r2SCAN gives TlPdF6 (P42/m) an atomic volume of 12 A^3/atom. r2SCAN predicts that K2OsNbO6 (P63mc) has a crystallographic density Dx of 5.45 g/cm3, a decomposition energy (negative if stable) of 72 meV per atom and a cohesive energy of 5.39 eV atom⁻¹. PBE gives Zr2BeCdAl2 (Cmcm) an atomic volume of 17 A^3/atom. HSE06 predicts that tetragonal AgIO4 (I4_1/a) has a calculated VBM–CBM gap of 1.7 eV. Experimentally, it has a band gap of 1.69 eV (direct). PBE gives orthorhombic RbLu2F7 (Cmmm) a magnetization M of 0.0 μ_B/atom. r2SCAN predicts that hexagonal NaCaGa2Sn2 (P6_3/mmc) has a magnetization M of 0.0 μ_B/atom. r2SCAN predicts that barium monoferrite (BaFe2S4) (I4/m) has a crystallographic density Dx of 3.90 g/cm3, a decomposition energy (negative if stable) of 9 meV per atom and a cohesive energy of 4.48 eV atom⁻¹. HSE06 gives orthorhombic NaClO4 (Cmcm) a calculated min. direct gap of 8.24 eV. r2SCAN gives monoclinic RbCu3O2 (C2/c) an atomic volume of 20 A^3/atom. r2SCAN gives tetragonal MnCu (P4/mmm) an atomic volume of 13 A^3/atom. r2SCAN predicts that LiInSi2O6 clinopyroxene has a crystallographic density Dx of 4.04 g/cm3, a decomposition energy (negative if stable) of 0 meV per atom and a cohesive energy of 5.69 eV atom⁻¹. HSE06 predicts that cubic Cs2InAsCl6 (Fm-3m) has a calculated VBM–CBM gap of 0.6 eV. r2SCAN predicts that orthorhombic TaV2AsO8 (Imm2) has a crystallographic density Dx of 6.50 g/cm3, a decomposition energy (negative if stable) of 63 meV per atom and a cohesive energy of 6.00 eV atom⁻¹. r2SCAN+rVV10 gives monoclinic YScSe3 (P2/m) an atomic volume of 26 A^3/atom. r2SCAN predicts that cubic CuF3 (Fd-3m) has an atomic volume of 15 A^3/atom. r2SCAN predicts that tetragonal Ni2GaSi3 (P-4m2) has a crystallographic density Dx of 5.65 g/cm3, a decomposition energy (negative if stable) of -29 meV per atom, a cohesive energy of 4.74 eV atom⁻¹ and a total DOS at the Fermi energy of 0.17 per eV per atom.